DFT results

[OFR2] rhombohedral trinickel carbide (remark: doubtful: it includes the strain energy of another functional's geometry): ΔEf = 0.01 eV atom⁻¹ [measured: Ni3C (hexagonal, R-3c): formation enthalpy = 36 kJ/mol, or 0.0933 eV/atom (298 K)]
[MACE-MPA-0 (machine-learned potential)] Au₂CoSn (No. 225) (remark: not the ground state): ΔEf = 0.21 eV atom⁻¹
[LDA] Mo₃S₄Te₂ (No. 164) (remark: doubtful: it includes the strain energy of another functional's geometry): ΔEf = -0.58 eV atom⁻¹
[r2SCAN] SrLaCd₂Si₂ (No. 51): ΔEf = -0.48 eV atom⁻¹
[HSE06] ScAlBr₆ (No. 225): ΔEf = -1.38 eV atom⁻¹
[SOGGA11] Hf₆PtSn (No. 147) (remark: doubtful: it includes the strain energy of another functional's geometry): ΔEf = -0.45 eV atom⁻¹
[r2SCAN] Cu₆Sn (No. 166): ΔEf = 0.06 eV atom⁻¹
[r2SCAN] Ca₂In₃GaB₄O₁₄ (No. 146): ΔEf = -2.42 eV atom⁻¹
[revTPSS] InHfZr4N4 (Cm) (remark: doubtful: it includes the strain energy of another functional's geometry): ΔEf = -0.95 eV atom⁻¹
[r2SCAN-L] TiCoNi2Ge2 (P4mm) (remark: doubtful: it includes the strain energy of another functional's geometry): ΔEf = -0.27 eV atom⁻¹
[r2SCAN] Ga₃AsSeS₂ (No. 8) (remark: doubtful: it includes the strain energy of another functional's geometry): ΔEf = -0.12 eV atom⁻¹
[PET-OMat-S (machine-learned potential)] Mo2TiSi2C5 (P3m1): ΔEf = 0.18 eV atom⁻¹